Compound  System  Method  Remark  Stiffness coefficient C44 [GPa]  Stiffness coefficient C55 [GPa]  Stiffness coefficient C66 [GPa]
polar o-Hf0.5Zr0.5O2 with 6.25% of the cations replaced by Mg and 3.12% of the O sites left vacant as compensation  mechanically free, single Hf15Zr15Mg2O62 SQS, monodomain, long axis as 1, polarization as 3, sign of P taken from the fluorite reference  DFT-LDA  not checked against measurements  73  80  105
ZrO2 in the polar orthorhombic Pca2_1 structure with Ca replacing 3.12% of the cations and O vacancies on 1.56% (compensating) and 1.56% (uncompensated) of the O sites  mechanically free, single Zr31CaO62 SQS, monodomain, long axis as 1, polarization as 3, sign of P taken from the fluorite reference  DFT-LDA  not checked against measurements  79  82  113